Relaxed structures from a DFT study of interstitial H near the interface of amorphous SiO2 on monolayer MoS2

They can include metastable forms and reference structures, such as a clean host or a free molecule. Learned potentials proposed many of the starting structures, and made any amorphous part.

A periodic cell (H17Mo32O172S64Si82, charge -1), relaxed in HSE06+D3(BJ):
367
Lattice="12.6898 10.9897 0 -12.6898 10.9897 0 0 0 22.2049" pbc="T T T"
H -1.924 19.951 0.381
S -0.982 19.402 1.246
S -0.795 2.824 1.5
S 2.387 2.824 1.509
S -5.557 5.564 1.536
S -2.374 5.565 1.526
S 0.8 5.571 1.521
S 3.968 5.563 1.523
S -7.141 8.312 1.537
S -3.957 8.32 1.527
S -0.797 8.308 1.535
S 5.541 8.317 1.521
S 8.688 8.338 1.495
S -11.869 11.058 1.497
S -8.719 11.054 1.52
S -5.546 11.063 1.52
S -2.368 11.055 1.521
S 0.795 11.062 1.536
S 3.954 11.069 1.528
S 7.113 11.077 1.51
S 10.277 11.09 1.487
S -7.123 13.809 1.514
S -3.947 13.807 1.519
S -0.772 13.811 1.531
S 2.377 13.823 1.542
S 5.545 13.82 1.533
S 8.713 13.817 1.516
S -2.342 16.534 1.517
S -5.545 16.551 1.516
S 2.387 8.312 1.559
S 0.811 16.607 1.578
S 3.958 16.558 1.562
S 2.346 19.268 1.601
Mo 0.792 1.9 3.032
Mo -0.787 4.649 3.049
Mo 7.14 7.399 3.044
Mo 8.703 10.156 3.034
Mo -8.714 12.896 3.044
Mo 10.306 12.901 3.043
Mo -3.952 15.643 3.048
Mo -2.38 18.425 2.981
Mo -0.817 21.121 2.974
Mo -3.961 4.647 3.061
Mo 2.384 4.647 3.058
Mo -5.536 7.4 3.062
Mo -2.379 7.395 3.064
Mo 0.79 7.391 3.07
Mo 3.97 7.387 3.066
Mo -10.298 10.147 3.068
Mo -3.962 10.144 3.057
Mo -0.79 10.14 3.068
Mo -7.13 10.156 3.062
Mo 2.379 10.151 3.076
Mo 5.544 10.154 3.058
Mo -5.538 12.896 3.054
Mo -2.367 12.888 3.06
Mo 0.801 12.887 3.076
Mo 3.964 12.895 3.068
Mo 7.134 12.897 3.06
Mo -7.131 15.638 3.054
Mo -0.762 15.637 3.073
Mo 2.385 15.632 3.105
Mo 5.553 15.64 3.08
Mo 3.982 18.386 3.098
Mo 0.834 18.357 3.222
S 10.315 11.041 4.54
S -0.783 2.816 4.563
S 2.378 2.804 4.58
S -5.537 5.568 4.603
S -2.373 5.556 4.59
S 0.793 5.554 4.6
S 3.973 5.553 4.597
S -7.108 8.319 4.594
S -3.96 8.315 4.599
S -0.795 8.306 4.607
S 2.382 8.307 4.605
S 5.566 8.307 4.577
S 8.74 8.317 4.56
S -11.921 11.053 4.559
S -8.72 11.085 4.589
S -5.542 11.071 4.596
S -2.386 11.052 4.584
S 0.792 11.057 4.614
S 3.966 11.072 4.6
S 7.137 11.064 4.593
S -7.13 13.808 4.589
S -3.95 13.816 4.591
S -0.787 13.81 4.591
S 2.387 13.79 4.623
S 5.556 13.804 4.609
S 8.732 13.802 4.595
S -5.535 16.557 4.584
S -2.364 16.59 4.558
S 3.981 16.551 4.631
S -0.823 19.328 4.562
S 0.799 16.501 4.675
S 2.428 19.336 4.66
H -7.782 8.929 6.665
H 4.969 8.929 6.659
H -1.678 17.388 6.74
H -0.982 6.634 7.077
O -1.534 12.311 7.119
O 11.048 12.401 7.104
O -8.078 9.573 7.315
O 4.652 9.564 7.309
H 10.894 11.501 7.394
H -1.924 11.51 7.473
O -1.704 3.967 7.681
H -2.47 8.317 7.712
O -1.739 14.904 7.679
O -1.684 17.557 7.691
H -2.42 19.31 7.735
O -1.649 6.64 7.767
O -3.002 9.125 7.767
O 9.724 9.12 7.788
O 0.623 2.694 7.902
O 0.63 13.691 7.9
Si -1.01 2.554 8.033
O -5.501 9.848 8.009
O 7.216 9.841 8.027
Si -0.997 13.516 8.031
Si -7.048 10.089 8.43
Si 5.667 10.084 8.438
Si -1.847 5.27 8.63
Si -1.873 16.224 8.609
Si -4.282 9.075 8.745
O -7.398 11.639 8.722
O 5.301 11.631 8.731
Si 8.436 9.057 8.753
O -9.595 13.118 8.868
O 3.102 13.121 8.875
O 8.037 7.536 9.133
Si 1.538 2.315 9.193
O -3.337 5.323 9.244
O -4.682 7.562 9.151
Si 1.543 13.312 9.192
O -3.351 16.25 9.27
O -6.051 5.384 9.508
Si -8.135 12.815 9.517
Si 4.563 12.813 9.521
O -7.195 14.115 9.456
O 5.504 14.113 9.461
O -6.061 16.376 9.501
O -1.292 2.224 9.616
O -1.289 13.205 9.617
O -0.703 16.166 9.723
O 0.922 0.9 9.761
O -0.693 5.153 9.755
Si -4.642 6.106 9.809
O -7.208 9.269 9.81
O 5.493 9.257 9.812
O 0.931 11.895 9.762
Si -4.64 17.075 9.806
O -3.963 9.84 10.13
O 8.739 9.801 10.155
O 1.296 3.458 10.337
O 4.069 5.135 10.278
O 1.285 14.459 10.328
Si -7.147 15.486 10.295
Si 5.547 15.487 10.297
O 4.073 16.124 10.276
O 1.661 6.044 10.446
O -1.494 10.736 10.43
O 11.193 10.74 10.432
O 1.661 17.04 10.428
Si -0.546 1.055 10.454
Si -0.538 12.039 10.454
Si 0.581 4.867 10.691
Si 0.57 15.873 10.663
O 3.684 7.638 10.758
O 3.686 18.627 10.755
Si -8.155 8.942 11.048
Si 4.541 8.939 11.05
Si 3.139 6.177 11.066
Si -2.995 10.697 11.054
Si 9.696 10.686 11.062
O 9.111 12.207 11.149
O -8.294 12.531 11.104
O 4.403 12.532 11.108
Si 3.136 17.167 11.057
O -3.565 12.222 11.15
O -9.218 10.132 11.303
O 3.482 10.132 11.299
O -4.558 6.052 11.428
O -4.575 17.038 11.427
O -6.821 15.332 11.882
O 5.871 15.336 11.886
O -0.241 1.455 11.995
O -2.12 5.97 12.006
O -0.236 12.435 11.997
O -2.135 16.976 11.995
Si -8.941 11.486 12.14
Si 3.756 11.484 12.142
O -3.52 3.648 12.201
O -3.517 14.645 12.215
O 0.17 15.983 12.249
O 0.185 4.977 12.276
O -7.191 8.774 12.343
O 5.501 8.769 12.349
Si -3.525 5.27 12.378
O -5.682 13.132 12.439
Si -4.062 13.131 12.393
O 7.002 13.131 12.439
Si 8.621 13.125 12.389
Si -3.534 16.268 12.377
O 0.762 10.05 12.524
O 0.759 21.049 12.521
O -2.971 10.08 12.556
O 9.732 10.083 12.571
O 3.11 5.925 12.676
O -10.321 12.114 12.683
O 2.373 12.107 12.683
O 3.099 16.913 12.666
O -0.164 18.597 12.749
O -0.154 7.593 12.763
Si -0.791 6.117 12.904
Si -11.848 11.641 12.886
Si 0.846 11.633 12.888
Si -0.802 17.12 12.886
Si -6.61 14.285 13.083
Si 6.077 14.285 13.085
O -7.913 11.073 13.326
O 4.781 11.069 13.328
Si 0.705 8.75 13.475
Si -6.896 9.827 13.538
Si 5.799 9.824 13.542
O -5.381 10.349 13.55
O 7.314 10.346 13.549
Si 0.698 19.745 13.467
O 2.211 8.187 13.714
O -3.598 12.317 13.735
O 9.088 12.321 13.735
O -8.001 13.767 13.736
O 4.686 13.765 13.737
O 2.202 19.176 13.707
Si -3.826 10.699 13.797
Si 8.867 10.703 13.803
O -3.793 5.577 13.929
O -3.8 16.584 13.927
Si 2.774 17.695 14.042
Si 2.783 6.707 14.051
O -5.795 14.904 14.348
O 0.428 0.866 14.422
O 0.436 11.849 14.424
O 6.892 14.9 14.352
O -1.261 16.972 14.435
O -1.258 5.971 14.451
O 1.625 5.98 14.942
O 4.156 6.816 14.912
O -7.153 9.084 14.934
O 5.543 9.083 14.94
O 0.075 9.265 14.889
O 1.619 16.965 14.935
O 4.149 17.806 14.901
O 0.07 20.259 14.883
Si -2.757 6.031 15.075
Si -2.757 17.034 15.068
O -3.32 10.075 15.178
O 9.366 10.089 15.191
Si -8.586 13.832 15.249
Si 4.1 13.829 15.249
O 2.851 3.822 15.261
O 2.848 14.81 15.261
O -3.326 7.469 15.526
O -3.324 18.472 15.524
Si 0.298 10.72 15.572
Si 0.297 21.713 15.568
Si -7.861 7.948 15.828
Si 4.835 7.95 15.836
O -9.064 12.385 15.767
O 3.622 12.382 15.767
Si -5.887 14.667 15.947
Si 1.834 4.795 16.029
Si 6.799 14.661 15.951
Si 1.829 15.784 16.026
O -2.737 5.002 16.316
Si -3.428 8.894 16.267
Si 9.262 8.902 16.274
O -7.455 14.417 16.257
O 5.23 14.412 16.259
O -2.732 16.004 16.308
O -11.013 10.702 16.395
O 1.673 10.7 16.407
O -5.051 13.346 16.404
O 7.633 13.339 16.407
O 0.542 3.915 16.5
O -0.891 11.191 16.511
O 11.805 11.191 16.516
O 0.539 14.901 16.497
O -9.008 8.667 16.708
O 3.686 8.669 16.715
O -5.285 4.905 16.812
O -5.28 15.901 16.806
O -6.747 7.378 16.872
O 5.948 7.381 16.884
Si -9.984 11.805 16.958
Si 2.705 11.805 16.962
O -4.823 9.113 17.084
O 7.868 9.119 17.094
O -2.163 8.921 17.25
O -2.162 19.914 17.254
O 2.467 5.411 17.39
O 2.46 16.404 17.386
Si -3.808 4.9 17.523
Si -3.802 15.9 17.515
O -3.051 12.099 17.576
O 9.64 12.098 17.575
O 1.906 2.003 17.694
O 1.907 12.996 17.696
Si -4.286 13.09 17.821
Si 8.399 13.079 17.823
Si 0.644 3.013 17.87
Si -6.006 8.378 17.935
Si 6.686 8.383 17.947
Si -1.502 11.803 17.863
Si 11.189 11.806 17.865
Si 0.642 14.003 17.869
O -9.042 11.031 18.009
O 3.649 11.033 18.014
Si -8.824 9.431 18.125
Si 3.865 9.432 18.133
O -0.688 2.176 18.214
O -0.687 13.161 18.213
O -3.695 3.512 18.336
O -3.685 14.513 18.328
O -3.498 6.126 18.493
O -7.234 9.291 18.522
O 5.455 9.292 18.534
O -3.496 17.129 18.484
O -0.017 8.499 18.713
Si -1.532 9.073 18.727
O -0.009 19.498 18.714
Si -1.524 20.068 18.728
H -5.852 11.787 18.794
H 6.826 11.776 18.782
Si 2.12 5.229 18.98
O -1.425 10.674 19.03
O 11.267 10.68 19.035
O 7.388 12.53 18.954
O -5.299 12.552 18.955
Si 2.117 16.22 18.977
O 1.015 4.029 19.072
O -9.957 8.833 19.099
O 2.728 8.835 19.104
O 1.01 15.021 19.069
O -5.27 7.786 19.241
O 7.426 7.793 19.253
O 1.513 6.579 19.581
Si 1.316 8.178 19.597
O 1.511 17.57 19.579
Si 1.322 19.17 19.6
H 3.904 4.07 19.689
Si -3.799 7.211 19.655
O -2.58 8.293 19.695
H 3.901 15.058 19.68
Si -3.79 18.205 19.654
O -2.571 19.287 19.701
O 3.453 4.902 19.828
O 3.452 15.891 19.82
O 0.956 8.755 21.05
O 0.967 19.752 21.049
O -3.857 6.557 21.114
O -3.834 17.544 21.11
H -4.661 6.158 21.451
H -4.628 17.128 21.451
H 1.594 8.654 21.766
H 1.56 19.588 21.794
